[transition-state theory on rev-vdW-DF2//r2SCAN+rVV10] a-SiO2 slab with 4.1 surface OH per nm², reaction O-H* + Hf(OiPr)4 → O-Hf(OiPr)3* + iPrOH (Hf(OiPr)4 = tetraisopropoxohafnium) at a full inhibitor layer of acetic acid (bound by AcOH + OH* → C2H3O2* + H2O; 3.4 per nm²), less one molecule per cell,, 1.45 nm² cell, gas at 10 Pa (remark: not checked against measurements; an unconfirmed saddle; one patch of a glass that a learned potential made; the slab has a lower form; with estimated vibrations): Arrhenius activation energy of the reaction from the adsorbed state (250 °C) = 0.59 eV, log10 of the rate constant of the reaction from the adsorbed state in s⁻¹ (250 °C) = 7.4, log10 of the reverse rate constant in s⁻¹ (250 °C) = 6.6, log10 of the reaction probability per collision (250 °C) = -0.7